Calculated properties

WC run on cobalt nitride (Co2N) (space group P-31m, No. 162), (11-20) slab, film 6.9 angstroms in thickness (remark: doubtful: it includes the strain energy of another functional's geometry) finished: specific surface energy = 2.91 J/m^2
SOGGA run on calcium copper germanide (Ca2CuGe2) (space group C2/m, No. 12), (010) slab, film 8.6 angstroms in thickness (remark: doubtful: it includes the strain energy of another functional's geometry) finished: specific surface energy = 1.18 J/m^2
PET-MAD-S 1.6 (machine-learned potential) run on Sr-Mg-Rh compound SrMg2Rh2 (space group P4/mbm, No. 127), (100) slab, film 3.9 angstroms in thickness finished: specific surface energy = 1.17 J/m^2
DFT (PBEsol) run on ordered Hg0.6Zn0.4Se0.2Te0.8(010) surface (space group Imm2, No. 44), film 8.9 angstroms in thickness finished: specific surface energy = 0.23 J/m^2